[HSE06 (relaxed in HSE06)] O interstitial in amorphous In-Ga-Zn-O (In:Ga:Zn = 1:3:2), at a site where it rests at charge 0 as a peroxide ion, with O bonded to Ga at 1.88 Å, Zn at 2.05 Å, and O bonded to Zn at 2.13 Å, In at 2.21 Å (remark: a learned potential made the glass; not checked against measurements, and a related check on crystals missed; the RPA puts such levels lower in energy; one site in one model; includes a lasting rearrangement of the glass): transition level ε(0/2-) measured down from the CBM = 1.10 eV
[HSE06] CH2-for-N substitution in a suspended h-BN monolayer (remark: the same atoms are lower as another defect; the conduction band edge is a weakly bound state; such values missed their lab check): transition level ε(+/0) measured down from the CBM = 3.09 eV, transition level ε(0/-) measured down from the CBM = 2.98 eV